Calculated properties

Sr₆S₅Te (C2/m)
functional: DFT-HSE06
E_form: -2.24 eV atom⁻¹

CoPb₂ (I4/mcm)
functional: DFT-PBEsol
E_form: 0.26 eV atom⁻¹

Hg2SnSiAs4 (I-4)
functional: DFT (LDA)
E_form: 0.00 eV atom⁻¹

CdMg₂STe₂ (C222)
functional: PET-OMAD-S (machine-learned potential)
E_form: -0.75 eV atom⁻¹